{"formula": "AgHgSI(010) slab", "sg": "P2_12_12_1", "case": "film thickness 7.6 Å", "xc": "TASK", "EA [eV]": 3.23}
{"formula": "LaH2Cl", "sg": "R-3m", "case": "free-standing 2D crystal, 2L", "xc": "r2SCAN+D4", "EA [eV]": 3.85}
{"formula": "GaVO4(110) slab", "sg": "Cmcm", "case": "film thickness 9.2 Å", "xc": "HSE03", "EA [eV]": 3.35}
{"formula": "Ga3SeS2", "sg": "Cm", "case": "free-standing 2D crystal, 2L", "xc": "DFT (LDA)", "remark": "doubtful", "EA [eV]": 4.12}
{"formula": "ZrSnO4(001) slab", "sg": "C2/c", "case": "film thickness 7.6 Å", "xc": "DFT-HSE06", "EA [eV]": 3.33}
{"formula": "CrBr2", "sg": "P42/mnm", "case": "(001) surface, 3.7 Å film", "xc": "PBEsol+U", "EA [eV]": 5.20}
{"formula": "RbIF", "case": "(101) film, about 8 Å thick (on the ordered crystal's own axes), with K for the outermost Rb", "xc": "DFT-PBEsol", "EA [eV]": 2.98}
{"formula": "Mo2SSeTe2", "sg": "C2/m", "case": "free-standing 2D crystal, layer count 1", "xc": "HSE06+D3", "remark": "doubtful", "EA [eV]": 4.34}
{"formula": "AgInS2(100) slab", "sg": "Pmn2_1", "case": "film thickness 10.3 Å", "xc": "DFT-PBEsol", "EA [eV]": 4.76}
{"formula": "Pb2HgF6", "sg": "Immm", "case": "(001) surface, 12.2 Å film", "xc": "DFT-HSE06", "EA [eV]": 2.80}
{"formula": "MgCd4S3Te2(100) slab", "sg": "I-4m2", "case": "film thickness 6.5 Å", "xc": "DFT-r2SCAN", "EA [eV]": 3.89}
{"formula": "GeAs2", "sg": "Pbam", "case": "free-standing 2D crystal, 2L", "xc": "TM", "EA [eV]": 4.03}
{"formula": "Li4SrBi2", "sg": "R-3m", "case": "(11-20) surface, 9.5 Å film", "xc": "DFT-r2SCAN", "EA [eV]": 2.76}
{"formula": "Pt4S3Se5", "case": "free-standing 2D crystal", "xc": "DFT-PBEsol", "remark": "doubtful", "EA [eV]": 4.18}
{"formula": "Mg2CdZnS4(010) slab", "sg": "Cm", "case": "film thickness 8.0 Å", "xc": "DFT-r2SCAN", "EA [eV]": 3.35}
{"formula": "PtTe2", "sg": "C2/m", "case": "sheet, 1 layer", "xc": "HSE06+D3(BJ)", "remark": "doubtful: this k-mesh is coarse for a metal", "EA [eV]": 4.00}
{"formula": "Y2Ge3N4O3", "case": "(100) film, about 8 Å thick (on the ordered crystal's own axes), with Sb for the outermost N", "xc": "DFT-r2SCAN", "EA [eV]": 3.91}
{"formula": "CaCl2(101) slab", "sg": "P4_2/mnm", "case": "film thickness 10.4 Å", "xc": "HSEsol", "EA [eV]": 1.86}
{"formula": "SiS", "sg": "Cmc2_1", "case": "free-standing 2D crystal, 4L", "xc": "HSE06+D3", "EA [eV]": 4.47}
{"formula": "Pb2CdO2I2", "case": "free-standing 2D crystal", "xc": "r2SCAN+rVV10", "EA [eV]": 2.93}
{"formula": "K2PuCl6(001) slab", "sg": "C2/m", "case": "film thickness 12.0 Å", "xc": "HISS", "remark": "doubtful: the cells may differ in a second way, such as a distortion that only some of them made, so their differences needn't come from the stated change", "EA [eV]": 4.53}
{"formula": "Sn2NiF6", "case": "gallium at the nickel position in a sheet, site fraction 1/4", "xc": "DFT-HSE06", "EA [eV]": 4.15}
{"formula": "SrHN(110) slab", "sg": "I4mm", "case": "film thickness 13.2 Å", "xc": "HLE17", "EA [eV]": 1.35}
{"formula": "HfSeH2", "sg": "R-3m", "case": "free-standing 2D crystal, layer count 1", "xc": "rev-vdW-DF2", "EA [eV]": 4.70}
{"formula": "Sr3Al2O6(101) slab", "sg": "I4/mmm", "case": "film thickness 11.0 Å", "xc": "r2SCAN+D4", "EA [eV]": 1.76}
{"formula": "V2AgO6(100) slab", "sg": "P-1", "case": "film thickness 6.9 Å", "xc": "DFT-HSE06", "remark": "doubtful", "EA [eV]": 6.20}
{"formula": "PbCdSTe(11-20) slab", "sg": "R3m", "case": "film thickness 4.2 Å", "xc": "AM05", "EA [eV]": 3.28}
{"formula": "N2SI2", "sg": "P2_1/c", "case": "free-standing 2D crystal, 2L", "xc": "r2SCAN+D3(BJ)", "EA [eV]": 3.85}
{"formula": "GaSBr", "sg": "Pmn2_1", "case": "free-standing 2D crystal, layer count 1", "xc": "HISS+SOC", "EA [eV]": 3.71}
{"formula": "YS2(001) slab", "sg": "P2_1/c", "case": "film thickness 3.9 Å", "xc": "optB86b-vdW", "EA [eV]": 3.88}
{"formula": "SnP2O6F2", "sg": "P-3", "case": "free-standing 2D crystal, layer count 1", "xc": "DFT (LDA)", "EA [eV]": 4.14}
{"formula": "double perovskite Sr2IrCuO6(100) slab", "case": "film thickness 5.3 Å", "xc": "DFT-r2SCAN", "remark": "not the ground state", "EA [eV]": 4.88}